[PBE+D3(BJ)] AuSbPBr (#156): cell volume per atom = 25 Å3/atom
[r2SCAN+rVV10] NiPS3 (C2/m), -1% biaxial strain in the (001) plane: cell volume per atom = 18 Å3/atom